DFT results

We ran HSE06 on r²SCAN+rVV10 geometries on a slab model of the orthorhombic Pca21 ZrO2 (010) surface (free-standing, 6 cation layers) (peroxide-type oxygen adsorption on both sides, 2 O per side per 27 Å² cell, polar c-axis) (remark: not checked against measurements; the k-mesh can miss a band edge) and found that its ionisation energy (mean of both faces) is 8.76 eV, its depth of the conduction band minimum below the vacuum level, averaged over both faces is 4.64 eV and its calculated E_gap (counting any surface states) is 4.13 eV.
When an antipolar Pbca HfO2 (100) slab in vacuum (7 cation layers) (Miller indices referred to a 10.0 × 5.2 × 5.0 Å cell, clean surface) is calculated with HSE06 on r²SCAN+rVV10 geometries (remark: this method missed its lab check; the k-mesh can miss a band edge), the ionisation energy from the bulk band edge (face with the higher vacuum level) is 8.70 eV and the ionisation energy from the bulk band edge (face with the lower vacuum level) is 8.46 eV.
When a slab model of the orthorhombic Pca21 Hf0.5Zr0.5O2 (111) surface (free-standing, 5 cation layers) (polar c axis, alternating Hf and Zr planes, 1×2 supercell, 1 OH⁻ adsorbed on the positive surface and 1 H⁺ on the negative surface per 91 Å² cell) is calculated with one-shot HSE06 on r²SCAN+rVV10 orbitals and geometries (remark: this method missed its lab check; sensitive to the arrangement of H; the k-mesh can miss a band edge), the ionisation energy from the bulk band edge (polarisation's positive face) is 7.38 eV and the E_vac − E_VBM(bulk) at the negative polar surface is 8.09 eV.